Computed values

tetragonal SnCl<sub>4</sub> (space group No. 139) was studied in HSE06@PBE, where its computed band gap equals 2.30 eV. tetragonal ordered Ge<sub>0.75</sub>Si<sub>0.25</sub> (space group No. 115) ((001) biaxial strain, ε = -1.5%) was studied in r2SCAN, where its volume equals 21.6 Å³/atom. Within PBE0, tetragonal SrCa<sub>2</sub>NSb (space group No. 123) is found to have a computed band gap of 1.64 eV. Within PET-OMAD-S (machine-learned potential), luzonite Al<sub>0.25</sub>Ga<sub>0.75</sub>As is found to have a volume of 22.8 Å³/atom.